{"compound": "monoclinic PaMg2K3S6", "space_group": "#12", "method": "DFT (r2SCAN)", "energy separation ΔE to the next valence band [eV]": 0.09}